Calculated properties

cubic rubidium indium hydride (RbInH₄) [F-43m, #216] by r2SCAN => V/N 21 Å^3/atom
tetragonal niobium boride (NbB₂) [I4₁/amd, #141] by PBEsol => V/N 9 Å^3/atom
tetragonal intermetallic CsRh₂PbBi [I4mm, #107] by r2SCAN => V/N 30 Å^3/atom
Ba2CaHg [P4/mmm] by r2SCAN => V/N 45 Å^3/atom
LaTcSiH [P4/nmm] by r2SCAN => V/N 17 Å^3/atom
rhombohedral iridium platinum aluminum silicide (IrPt₃Al₃Si) [R3, #146], non-spin-polarized by r2SCAN => V/N 14 Å^3/atom
trigonal K₂Sb₂B₂O₇ [P-3m1, #164] by r²SCAN+rVV10 => V/N 13 Å^3/atom
tetragonal Ba₂AgTeO₆ [I4/m, #87] by r2SCAN => V/N 15 Å^3/atom
orthorhombic potassium copper hafnium selenide (KCuHfSe₃) [Cmcm, #63] by r²SCAN+rVV10 => V/N 23 Å^3/atom
TlCrSe2 [P-3m1] by r²SCAN+rVV10 => V/N 23 Å^3/atom
tetragonal yttrium tin bromide (YSnBr) [P4/nmm, #129] by r2SCAN => V/N 27 Å^3/atom
monoclinic barium lead oxide (BaPbO₂) [C2/c, #15] by r2SCAN => V/N 20 Å^3/atom